First-principles data

According to B2GP-PLYP-D3(BJ)//ωB97X-D3(BJ), the gas-phase dissociative ionization e⁻ + RhCp(vtms)(CO) → RhCp(CO) + SiMe3(vinyl)⁺ + 2 e⁻ (vtms: vinyltrimethylsilane) (remark: not checked against measurements; a ground state's spin is unsure) has a thermodynamic threshold energy at 0 K of 11.47 eV.
At the r2SCAN-D4//ωB97X-D3(BJ) level, the gas-phase dissociative electron attachment e⁻ + ScPhCl2 → ScPhCl⁻ (rearranged) + Cl (remark: not checked against measurements) shows a thermodynamic threshold energy at 0 K of 4.30 eV.
According to PBE0-D3(BJ)//ωB97X-D3(BJ), the gas-phase ion-pair formation e⁻ + WF5(SMe) → WF5⁻ + SMe⁺ (rearranged) + e⁻ (remark: not checked against measurements) has a thermodynamic threshold energy at 0 K of 8.10 eV.
At the B2GP-PLYP-D3(BJ)//ωB97X-D3(BJ) level, the gas-phase dissociative electron attachment e⁻ + AsMe2(OiPr) → AsMe(OiPr)⁻ + CH3 (remark: not checked against measurements) shows a thermodynamic threshold energy at 0 K of 1.91 eV.
According to r2SCAN-D4//ωB97X-D3(BJ), the gas-phase dissociative electron attachment e⁻ + Cu(nacnac)(C2H4) → Cu(C2H4)⁻ (as loosely held pieces) + nacnac (nacnac: N,N'-dimethyl-2,4-pentanediiminato) (remark: not checked against measurements) has a thermodynamic threshold energy at 0 K of 4.03 eV.
According to B2GP-PLYP-D3(BJ)//ωB97X-D3(BJ), the gas-phase dissociative ionization e⁻ + ScCl2(NEt2) → ScCl2 + NEt2⁺ (rearranged) + 2 e⁻ (remark: not checked against measurements) has a thermodynamic threshold energy at 0 K of 9.21 eV.
According to PBE0-D3(BJ)//ωB97X-D3(BJ), electron-impact ion-pair formation from the gas-phase TiCl4–pyridine adduct, giving TiCl3(py)⁺ and the Cl⁻ anion with the electron scattered (py: pyridine) (remark: not checked against measurements) has a thermodynamic threshold energy at 0 K of 6.38 eV.
According to CCSD(T)//ωB97X-D3(BJ), the gas-phase dissociative electron attachment e⁻ + RhCp(C2H4) → Rh(C2H4)⁻ + Cp (remark: not checked against measurements; some of this molecule's thresholds have a large triples correction) has a thermodynamic threshold energy at 0 K of 2.98 eV.
According to B2GP-PLYP-D3(BJ)//ωB97X-D3(BJ), the gas-phase dissociative ionization e⁻ + TaCl4(hfac) → TaCl4⁺ + hfac + 2 e⁻ (hfac: hexafluoroacetylacetonato) (remark: not checked against measurements) has a thermodynamic threshold energy at 0 K of 11.61 eV.
At the B2GP-PLYP-D3(BJ)//ωB97X-D3(BJ) level, neutral loss of NiPr2 on electron ionization of gaseous AsH2(NiPr2) (products: AsH2⁺ + NiPr2 + 2 e⁻) (remark: not checked against measurements) shows a thermodynamic threshold energy at 0 K of 11.54 eV.
According to ωB97M-V//ωB97X-D3(BJ), dissociative electron attachment to gas-phase YCl2(NiPr2) yielding rearranged YCl(NiPr2)⁻ and Cl (remark: not checked against measurements) has a thermodynamic threshold energy at 0 K of 4.56 eV.
According to B2GP-PLYP-D3(BJ)//ωB97X-D3(BJ), the gas-phase dissociative ionization e⁻ + Pt(CO)2(py) → Pt(CO)(py) + CO⁺ + 2 e⁻ (py: pyridine) (remark: not checked against measurements) has a thermodynamic threshold energy at 0 K of 14.66 eV.
At the CCSD(T)//ωB97X-D3(BJ) level, the gas-phase dissociative ionization e⁻ + BMe2(OSiMe3) → BMe(OSiMe3)⁺ + CH3 + 2 e⁻ (remark: not checked against measurements) shows a thermodynamic threshold energy at 0 K of 9.40 eV.
At the ωB97M-V//ωB97X-D3(BJ) level, the gas-phase dissociative electron attachment e⁻ + SbH(NEtMe)2 → Sb(NEtMe)2 + H⁻ (remark: not checked against measurements) shows a thermodynamic threshold energy at 0 K of 1.95 eV.
At the PBE0-D3(BJ)//ωB97X-D3(BJ) level, the gas-phase ion-pair formation e⁻ + Sn(Me-amd)2 → Sn(Me-amd)⁺ + Me-amd⁻ + e⁻ (Me-amd: N,N'-dimethylacetamidinato) (remark: not checked against measurements) shows a thermodynamic threshold energy at 0 K of 7.08 eV.
According to B2GP-PLYP-D3(BJ)//ωB97X-D3(BJ), the gas-phase dissociative ionization e⁻ + CoH(cod) → Co(cod) + H⁺ + 2 e⁻ (cod: 1,5-cyclooctadiene) (remark: not checked against measurements; a ground state's spin is unsure; spin-contaminated; an electronic state is unsure) has a thermodynamic threshold energy at 0 K of 16.04 eV.
At the CCSD(T)//ωB97X-D3(BJ) level, the gas-phase dissociative ionization e⁻ + SiI(OMe)3 → SiI(OMe)2 + OCH3⁺ (rearranged) + 2 e⁻ (remark: not checked against measurements) shows a thermodynamic threshold energy at 0 K of 12.34 eV.
According to CCSD(T)//ωB97X-D3(BJ), the gas-phase reaction e + Sn(GeH3)Cl3 → GeH3⁺ + SnCl3 + 2e (remark: not checked against measurements) has a thermodynamic threshold energy at 0 K of 10.69 eV.
According to CCSD(T)//ωB97X-D3(BJ), the gas-phase ion-pair formation e⁻ + LaEt3 → LaEt2⁺ + C2H5⁻ + e⁻ (remark: not checked against measurements) has a thermodynamic threshold energy at 0 K of 7.58 eV.
At the CCSD(T)//ωB97X-D3(BJ) level, the gas-phase dissociative ionization e⁻ + Mg(NHMe)(NEtMe) → Mg(NEtMe)⁺ (rearranged) + NHMe + 2 e⁻ (remark: not checked against measurements) shows a thermodynamic threshold energy at 0 K of 9.86 eV.
According to r2SCAN-D4//ωB97X-D3(BJ), the gas-phase dissociative ionization e⁻ + Pt(OH)(hfac) → Pt(hfac) + OH⁺ + 2 e⁻ (hfac: hexafluoroacetylacetonato) (remark: not checked against measurements) has a thermodynamic threshold energy at 0 K of 16.65 eV.
According to CCSD(T)//ωB97X-D3(BJ), the gas-phase dissociative electron attachment e⁻ + ZrCp(OH)2 → ZrCp(OH) + OH⁻ (remark: not checked against measurements) has a thermodynamic threshold energy at 0 K of 3.73 eV.
According to PBE0-D3(BJ)//ωB97X-D3(BJ), the gas-phase ion-pair formation e⁻ + Sb(NEtMe)2(OH) → Sb(NEtMe)(OH)⁻ + NEtMe⁺ (rearranged) + e⁻ (remark: not checked against measurements) has a thermodynamic threshold energy at 0 K of 6.53 eV.
At the ωB97M-V//ωB97X-D3(BJ) level, the gas-phase dissociative ionization e⁻ + MnEt(CO)4 → Mn(CO)4 + C2H5⁺ + 2 e⁻ (remark: not checked against measurements; a ground state's spin is unsure) shows a thermodynamic threshold energy at 0 K of 10.67 eV.